First-principles data

H2O on Ru(10-11)
functional: optB88-vdW//rev-vdW-DF2
remark: the same calculation in rev-vdW-DF2 missed its lab check
surface binding energy of the adsorbate, Eb (negative if bound): -0.66 eV

substitutional Pt at the W site 5.1 Å below the Si-terminated (112) surface of tetragonal WSi2
functional: rev-vdW-DF2
remark: this method missed its lab check on pure metals
substitutional energy of Pt at the W site (μ_Pt and μ_W from the pure solids): 0.96 eV

HfBe2 [P6/mmm]
functional: r2SCAN meta-GGA
remark: not checked against measurements; the lattice has imaginary phonons at 295 K in one or more functionals
SF,open/SF,total: 85 %
closed hole pocket share of the Fermi surface area: 15 %

amorphous In-Ga-Zn-O (In:Ga:Zn = 5:1:6), In atom (bonded to 5 O; to 6 O without the defect; 3.30 Å from the defect) at an O vacancy (charge 0; the missing O was bonded to 2 In and 1 Ga; nearest metals Ga at 1.5 Å, In at 1.8 Å, Zn at 3.2 Å, In at 3.3 Å and Zn at 3.4 Å)
functional: r2SCAN meta-GGA
remark: not checked against measurements; a learned potential made the glass; includes a lasting rearrangement of the glass; with the core hole its sign may differ
initial-state In 1s core-level shift (CLS) from the mean In binding energy in the defect-free film: 0.16 eV
In 1s binding energy shift without final-state effects, relative to the same atom in the absence of the defect: -0.37 eV

polar Pca2₁ phase of ZrO2 with 3.12 cat.% In and 3.12 cat.% Ta, fully relaxed at zero stress, one Zr30InTaO64 special quasirandom structure, uniform switching path that exchanges the polar and spacer layers
functional: r²SCAN+rVV10
remark: not checked against measurements
reaction energy of polarization switching, E_final − E_initial, without dopant rearrangement: -0.4 meV per formula unit
Ps along c (ΔP/2): 53.5 μC/cm2

the 180° domain wall on (10-10) in wurtzite Al0.917Yb0.083N, the zigzag inversion boundary IDB*, one random arrangement of 216 sites
functional: r²SCAN+rVV10
remark: not checked against measurements
areal energy density of the domain wall: 201 mJ/m²
average domain wall migration barrier per unit area for a one-step advance of a flat wall: 527 mJ/m²

cubic Y2O3 [Ia-3], Pb on Y's site, on the 8a site with 6 O neighbours at a mean 2.28 Å
functional: DD-RSH-CAM
remark: the carriers may be the host's own; a charge may not be stable; this method missed its lab check
minimum stable charge q_min: -3 e

Si(OEt)4 adsorbed on α-cristobalite SiO2(101) with 2.4 OSiMe3 and 2.4 OH per nm², undissociated, 0.61 molecules/nm²
functional: rev-vdW-DF2//r²SCAN+rVV10
remark: not checked against measurements; one of several forms of this termination
adsorption energy, negative when adsorption is favourable: -0.77 eV